Q: What does DFT (r2SCAN) give for CaMg2Pd3 (#123)?
A: The permittivity at 633 nm (ε1) is -9.5 and the permittivity at 633 nm (ε2) is 9.5.